Computed values

compound	space group	case	theory	result
MoCsF₆	P1̄	-	r2SCAN+U	density ρ 3.98 g/cc; decomposition energy ΔEd (compound minus competing phases) -40 meV atom⁻¹
Rh2MnSb	I4/mmm	-	r2SCAN+rVV10	density ρ 10.50 g/cc; decomposition energy ΔEd (compound minus competing phases) 23 meV atom⁻¹; cohesive energy (E_coh) 4.99 eV atom⁻¹; density of states at the Fermi energy 0.32 per eV per atom
Zn₂IrRu	P4/mmm	-	r²SCAN	density ρ 12.65 g/cc; cohesive energy (E_coh) 4.07 eV atom⁻¹; density of states at the Fermi energy 0.70 per eV per atom
MnSiB	Cmcm	spin polarisation off	r²SCAN	density ρ 5.63 g/cc; cohesive energy (E_coh) 4.68 eV atom⁻¹; density of states at the Fermi energy 1.12 per eV per atom